Computed values

| Crystal | Symmetry | Case | Theory | Remark | Result |
|---|---|---|---|---|---|
| diamond cubic Si | Fd-3m | Pt on Si's site next to Te on Si's site, charge +1, spin 1/2, about Cs symmetry, nucleus: Si with 4 Si at 2.35 to 2.37 Å, 3.88 Å from the atom with the most spin, mean of 2 alike | PBEsol on HSE06 geometries | the isotropic part lacks core polarization | A_iso(²⁹Si) -25.3 MHz; ²⁹Si anisotropic hyperfine parameter b (with A∥ = a + 2b) -4.09 MHz |
| an antiparallel bilayer of WGe2N4 in AbBcBbA AcCbCcA stacking | - | sites lettered from the bottom, anions in capitals | rev-vdW-DF2 | not checked against measurements | stacking energy relative to AbBcBbA BaAcAaB 82.38 meV per unit cell; vertical distance between the nearest atomic planes of adjacent layers 3.445 Å |